Ti2WMoSe8 (Imm2), Pb substituting for Ti, 1 in 4 / SG4 / density of states within about 0.4 eV of the Fermi level: 0.383 states/eV per atom
intermetallic Sr₂Bi₃ (C2/m, monoclinic), substitutional Sn impurity at the Bi site (Sn(Bi)) (9-fold site), 1/15 substitution / HSE06 / density of states within about 0.4 eV of the Fermi level: 0.344 states/eV per atom
titanium niobium tungsten nitride TiNbW₂N₄ (Amm2, orthorhombic), neutral N self-interstitial (Nᵢ), periodic cell with 24 atoms / r2SCAN / density of states within about 0.4 eV of the Fermi level: 0.220 states/eV per atom
Ta4CoAl (P4/mcc), neutral O interstitial, 24-atom cell / HSEsol / density of states within about 0.4 eV of the Fermi level: 0.554 states/eV per atom
intermetallic HfCo₃Al₂ (P3̄m1, trigonal), substitutional Zn impurity at the Co site (Zn(Co)) (next to 4 Al and 4 Hf), 1/18 substitution / HSE06 / density of states within about 0.4 eV of the Fermi level: 0.283 states/eV per atom / spin polarisation near the Fermi level: 2.10 % / net spin moment of the cell: 12.76 μB / largest spin moment on one atom: 1.308 μB
intermetallic Ni₆CuAl₅ (C2/m, monoclinic), substitutional Fe impurity at the Ni site (Fe(Ni)) (next to 7 Al, 1 Cu and 6 Ni), 1/12 substitution / HSEsol+SOC / density of states within about 0.4 eV of the Fermi level: 0.365 states/eV per atom
Ba3Cu2Fe2O5Se2 (I4/mmm), neutral Fe-on-Cu antisite, 28-atom cell / PBEsol (remark: not the ground state) / density of states within about 0.4 eV of the Fermi level: 0.425 states/eV per atom / spin polarisation near the Fermi level: -52.74 % / net spin moment of the cell: 19.69 μB / largest spin moment on one atom: 3.136 μB
lanthanum gold zinc germanide LaAuZn₂Ge (I4mm, tetragonal) / r2SCAN / density of states within about 0.4 eV of the Fermi level: 0.362 states/eV per atom
intermetallic MnFe₂Ni₃ (P4/nmm, tetragonal) / LDA / density of states within about 0.4 eV of the Fermi level: 1.249 states/eV per atom / spin polarisation near the Fermi level: 16.75 % / largest spin moment on one atom: 2.466 μB
intermetallic LaPtCu₄ (F4̄3m, cubic), neutral Pt vacancy (V(Pt)), periodic cell with 24 atoms / HSE06 / density of states within about 0.4 eV of the Fermi level: 0.390 states/eV per atom
AuAgIn (I4mm), neutral In vacancy, 27-atom cell / r2SCAN / density of states within about 0.4 eV of the Fermi level: 0.307 states/eV per atom
lanthanum scandium zirconium arsenide La₂ScZrAs₄ (P2/m, monoclinic), neutral La vacancy (V(La)) (site 2 of 2), periodic cell with 32 atoms / rev-vdW-DF2 / density of states within about 0.4 eV of the Fermi level: 0.233 states/eV per atom